Calculated properties

[r2SCAN+rVV10] RbAgCdTe2(3 0 2) [Pnma] (remark: perhaps lowered by a distortion): surface energy = 0.4 J/m2